Calculated properties

r²SCAN predicts that an extra W atom in amorphous SiOₓ with x = 1.5 (mean over the most stable site of each cell) (remark: not checked against measurements; the glass is a bond-switching model) has a (1+/0) CTL above the VBM of 0.58 eV. ωB97X-D3(BJ) predicts that the reactant complex of the gas-phase ligand exchange Ru(EtCp)(dmpd) + AlCl3 → Ru(dmpd)Cl + Al(EtCp)Cl2 (singlet; dmpd: 2,4-dimethylpentadienyl) has a Mayer bond order of the longer additional C-Al bond between the two reactants of 0.14 and a sum of Hirshfeld atomic charges Σq over the fragment from reactant 1 of 0.51 e. CCSD(T) with a fixed core hole on r2SCAN+rVV10 geometries gives a C atom (bonded to 3 H and C; one of 2 alike) of gaseous 2-butyne (single molecule in vacuum) a carbon 1s core-electron binding energy shift (ΔCEBE) from C bonded to 4 H in gaseous CH4 of 0.57 eV. r²SCAN gives Zn2SnO4 (P4122) doped to 3.1×10²¹ cm⁻³ with Cl on the O sublattice (6.25% of sites) (periodic array of neutral dopants, site beside 3 Zn and 1 Sn, at the undoped r2SCAN lattice) (remark: the same calculation in HSE06 missed its lab check) a change in optical m* on switching on spin-orbit coupling for the pristine host in the rigid-band approximation (RBA) at the same n-type carrier density of 0.0 %.